LAK + Landauer transport run on Ta-decorated Σ3 (111)[11̄0] STGB of BCC W, substituting for W, 5.75 solute atoms per nm² (remark: the same calculation in r2SCAN missed its lab check on pure metals' clean boundaries; the functionals differ widely on the added resistance; may not be converged) finished: added area-specific resistance vs. the undoped boundary = 0.050 fΩ m², specific resistance = 1.73 fΩ m², mean reflection coefficient for electrons = 56.1 %, area-normalised Landauer conductance, G/A = 0.3241 ×10¹⁵ S/m²
harmonic transition-state theory on optB88-vdW//rev-vdW-DF2 run on reaction AlH2(N(CH3)3)* → AlH2* + N(CH3)3* on Al-terminated D023-ZrAl3(110) (remark: the same calculation in rev-vdW-DF2 missed its lab check on barriers) finished: decadic logarithm of the forward rate coefficient in s⁻¹ at 200 °C = 7.1, decadic logarithm of the forward rate coefficient in s⁻¹ at 300 °C = 8.2, decadic logarithm of the forward rate coefficient in s⁻¹ at 400 °C = 9.0, log10 of the reverse rate coefficient in s⁻¹ per surface site at 300 °C, for unit coverages of the reacting species = 7.9
DFT (r2SCAN) run on Zn-for-Zr substitution in amorphous Ru₅₀Zr₅₀, mean over sites (remark: not checked against measurements; a learned potential made the glass; only 1 site gave a value; sites were chosen for an easy hop of the host's atom) finished: E_b(solute–V_Zr), neighbouring pair, positive for attraction = -0.06 eV, jump barrier into an adjacent zirconium vacancy = 0.26 eV
DFT (r2SCAN) run on interstitial chlorine in amorphous indium gallium oxide (In:Ga = 2:1), at a site where it rests at charge -1 as a chloride ion, with Cl bonded to Ga at 2.28 Å, In at 2.78 Å, In at 2.86 Å, Fermi level at the conduction band minimum, against ½Cl2 (remark: a learned potential made the glass; not checked against measurements; one site in one model) finished: energy required to form the defect in charge state -1 = -0.34 eV
hybrid DFT (HSE06) run on interstitial N near the interface of amorphous Al2O3 on amorphous InGaZn4O7, 1.7 Å into the amorphous InGaZn4O7 from interface 1, bonded to 1 Al + 2 O at charge +3, bonded to 1 O + 3 Zn at charge -1 (remark: one site in one model; its depth differs with its charge) finished: total spin magnetisation in charge state +1 = 0.00 Bohr magnetons, shortest bond length of the N atom, to O, charge state +1 = 1.398 Å, partial charge of the nitrogen atom from intrinsic atomic orbitals, charge state +1 = -0.24 e
HSE06 on r²SCAN geometries run on amorphous InGaZnO4 of low density (5.53 g/cm³), Ga atom (bonded to 4 O; 3.00 Å from the defect) at an O vacancy with one H 2.7 Å away (charge -1; as H on metal; the missing O was bonded to 2 In and 1 Zn; the metals nearest to the vacant site are Zn at 1.7 Å, In at 1.7 Å, In at 2.3 Å, Zn at 3.2 Å and In at 3.3 Å) (remark: such values missed their lab check; a learned potential made the glass; metals trap two of the electrons, and in HSE06 such forms are almost never as stable as charge +1) finished: ⁷¹Ga quadrupolar coupling constant C_Q = 21.8 MHz
BEEF-vdW on rev-vdW-DF2 geometries run on unfunctionalized NiAl(110), ordered monolayer of C6H6O (R-OH → RO* + ½ H2, R = phenyl), 3.46 molecules per nm², 2 per cell (remark: not checked against measurements) finished: ΔE_rxn per molecule (vs uncoated surface + gas, negative if favourable) = -0.92 eV, substrate workfunction (WF) before SAM deposition = 4.89 eV
DFT (r2SCAN) run on BAs (F-43m) at 6.25% Zn occupancy of the B site (2.3×10²¹ Zn atoms per cm³), neutral dopants in a periodic supercell, undoped r2SCAN lattice parameters, without SOC (remark: not checked against measurements; the mass is rough, as the band is strongly mixed) finished: ratio of doped to pristine band group velocity at the Fermi level, with supercell folding corrected for = 0.96
r²SCAN+rVV10 run on OH-terminated anatase TiO₂(001) (4.7 terminal OH nm⁻²), surface O atom (bonded to Ti, and to Ti of the adsorbate; 0.4 Å above the adsorbate-free surface's top heavy atom) beside the adsorbed product of the step O-Ti(C5Me5)(OMe)2* + H2O → O-Ti(C5Me5)(OH)(OMe)* + MeOH (earlier: Ti(C5Me5)(OMe)3 binds at O-H and loses OMe as MeOH), coverage 0.78 per nm² (remark: the real surface's full reconstruction is left out; the product may have lower forms) finished: bond length d(O-Ti) = 1.84 Å, r(O_surf–Ti_ads) = 1.83 Å
optB88-vdW run on SnS2 (space group P-3m1), 1T polytype, in tension along [0001], other stresses relaxed (remark: not checked against measurements) finished: engineering tensile strain at peak stress = 13.4 %
DD-r²SCAN run on 3C-SiC (space group F-43m), Be on Si's site, net spin 1 μB at charge -1 and 0 μB at charge -2 (remark: such values missed their lab check) finished: vertical optical emission energy, conduction band to defect, charge -1 before capture = 0.40 eV, vertical electron photoionization energy of the defect in charge state -2 = 1.78 eV, vertical PL energy, valence band hole captured by the defect at q = -2 = 0.82 eV, vertical valence-band-to-defect transition energy, initial charge -1 = 2.20 eV
DFT (r2SCAN) run on Sn diffusion along the coincidence interface of Rh(111) with O-terminated α-quartz SiO2(0001), matched at 13:4 surface cells, rotated by 13.9°, SiO2 strained by -1.5% and -1.5% (remark: this method missed its lab check; an idealized interface) finished: total activation energy for diffusion along [1̄01] = 2.55 eV, total activation energy for diffusion along [12̄1] = 2.55 eV
B3LYP-D4/C-PCM run on intermediate in the aqueous cleavage of the Si-O bond of Si(OH)3-OB(OH)2 (a cluster model of borosilicate glass) by HO2⁻ (keeping its O-O bond), 3 further explicit waters, etchant at 1 mol/L, associative path; at this point: adduct finished: silicon–oxygen separation along the bond to the leaving group = 1.725 Å
RPBE//r²SCAN+rVV10 run on (110) face of InAs with no preadsorbed species, etch step *In + *AsH2 + HBr(g) → *In-Br + AsH3(g) (HBr turning AsH2 into AsH3; once the site has reacted with 2 HBr), 1.57 nm² cell (remark: not checked against measurements; a better way to the gas may need less; includes a rearrangement after desorption) finished: desorption energy E_des of the volatile product = -0.73 eV
LAK on r²SCAN geometries run on amorphous InZnO_x (In/Zn = 1/1), O atom (bonded to 2 In and 2 Zn; 2.77 Å from the defect) at an O vacancy with one H 2.0 Å away (charge -1; as H on metal; the missing O was bonded to 1 In and 3 Zn; the metals nearest to the vacant site are In at 1.6 Å, Zn at 1.9 Å, Zn at 2.1 Å, Zn at 2.6 Å and Zn at 3.3 Å) (remark: such values missed their lab check; a learned potential made the glass; it may ionize in a larger cell; metals trap two of the electrons, and in HSE06 such forms are almost never as stable as charge +1; the sign means little, as η is near 1) finished: ¹⁷O QCC (C_Q) = 1.30 MHz
hybrid DFT (HSE06) run on baddeleyite-type hafnium dioxide, tantalum-carbon pair (Ta(Hf)–C(O)), in its lowest form at each charge (remark: the supercell may bias an open shell's anisotropy; not checked against measurements) finished: ε(-1/-2) − E_VBM at ΔV/V = -1.5% (hydrostatic) = 5.608 eV, ε(-1/-2) − E_VBM at ΔV/V = +1.5% (hydrostatic) = 5.470 eV, thermodynamic transition level ε(-1/-2) relative to the valence band maximum under -2% biaxial strain in the (001) plane = 5.720 eV, thermodynamic transition level ε(-1/-2) relative to the valence band maximum under +2% biaxial strain in the (001) plane = 5.372 eV, defect level E(-1/-2) − E_v, uniaxially stressed along [100] to -1% strain = 5.597 eV, defect level E(-1/-2) − E_v, uniaxially stressed along [100] to +1% strain = 5.461 eV
rev-vdW-DF2 run on OH-terminated α-cristobalite SiO₂(101) with 4.9 single Si-OH groups per nm², band of the O-H stretch of hydrogen-bonded OH bonded to Ge (mixed with the O-H stretch of hydrogen-bonded OH bonded to Si; the lower in wavenumber of 2 such; one mode per cell) at the reacting site before the step Ge-O-H* + Hf(NMe2)4 → Ge-O-Hf(NMe2)3* + HNMe2 (earlier: GeCl4 binds at O-H and loses Cl as HCl, then H2O replaces the grafted group's Cl with OH, releasing HCl (three times)), 1.6 nm² cell (remark: not checked against measurements) finished: infrared band strength per cell for out-of-plane polarisation = 15 km/mol
PBE0-D3(BJ)/SMD//B3LYP-D4 run on Si-O bond cleavage in Si(OSiH₃)₃-OH by H2O(aq) aided by NH₄⁺, with Si(OSiH₃)₃-OH as a model cluster for SiO₂, 3 further explicit waters, etchant at 1 mol/L, associative path (remark: this method missed its lab check) finished: ΔG of the reactant complex vs. separated reactants (25 °C) = 22.8 kJ/mol, ΔG‡(TS1) relative to separated reactants (Si–O formation + 2 H transfers, 25 °C) = 85.6 kJ/mol, ΔG of the adduct intermediate with respect to the separate reactants at 25 °C = 84.6 kJ/mol, ΔG_PC relative to isolated reactants (T = 25 °C) = 21.1 kJ/mol
HSE06+D3(BJ)//r²SCAN+rVV10 run on single Na adatom on Cl-terminated Si(111) (one Cl per surface Si atom) (remark: the same calculation in r2SCAN+rVV10 missed its lab check on metal adatoms; the program warned about an electronic state; may depend on the cell and k-mesh) finished: energy change on adsorbing an isolated atom on the surface (negative if bound) = -2.031 eV
rev-vdW-DF2 run on outward transport of oxygen atoms at the ScSi (010) facet terminated by scandium, axes c < a < b, the most weakly bound atom of an adsorbed layer of 10.3 O atoms/nm² (6 per cell), with the others left on the surface, from its most stable site 2.15 to 4.3 Å deep to that up to 2.15 Å deep (remark: not checked against measurements; a whole plane shifted sideways, so it may depend on the slab's size; the saddle leads to a state with a displaced host atom) finished: ZPE-uncorrected overall barrier = 0.90 eV, zero-point vibrational energy (ZPVE) correction to the barrier height = 0 eV, pre-exponential factor k_0 of the rate coefficient at 300 °C = 4.5e+12 s⁻¹
DFT (r2SCAN) run on non-crystalline In–Ga–Zn oxide with [In]:[Ga]:[Zn] = 3:1:2, In atom (bonded to 5 O and 1 H; to 6 O without the defect; 2.08 Å from the defect) at an O vacancy with one H 3.3 Å away (charge -1; as H on metal; the missing O was bonded to 3 In and 1 Zn; the metals nearest to the vacant site are In at 1.7 Å, In at 2.1 Å, In at 2.5 Å, In at 2.7 Å and Zn at 3.7 Å) (remark: not checked against measurements; a learned potential made the glass; it may ionize in a larger cell; metals trap two of the electrons, and in HSE06 such forms are almost never as stable as charge +1; without the cell's charged background, about 0.2 eV higher per unit of positive charge; with the core hole its sign may differ) finished: In 1s XPS binding energy shift (initial-state approximation) referenced to the mean of all In sites in the defect-free film = -0.13 eV, ΔE_B(In 1s, initial state) with respect to the same site in the defect-free cell = 0.25 eV
DFT (r2SCAN) run on copper dialuminide (CuAl₂) (space group I4/mcm, no. 140), C16 structure, in shear on (110) along [001], other stresses relaxed (remark: past the first instability in r2SCAN) finished: relative volume change at 24.5% shear strain = 3.0 %
DFT-PBEsol run on Mo diffusion along the symmetric tilt grain boundary of hcp Ru with boundary plane (112̄2) and tilt axis [11̄00] (remark: the same calculation in r2SCAN missed its lab check) finished: Mo_Ru–V_Ru pair migration barrier along [11̄00] = 2.15 eV, Mo_Ru–V_Ru pair migration barrier along [112̄3̄] = 1.39 eV
DFT (r2SCAN) run on V_Si near the interface of SiO₂ on polar 4H-SiC surfaces (interface model 3), 0.6 Å into the 4H-SiC from interface 1, the Si face, (0001), of 4H-SiC against SiO2, at a site bonded to 3 C + 1 O, Fermi level at the VBM of 4H-SiC, against Si (remark: one site in one model; the defect moves or rebonds away from this site; includes a wider rearrangement of the stack; its rebonding leaves an atom further out short of a bond; not checked against measurements) finished: formation energy of the +2 charge state = 4.88 eV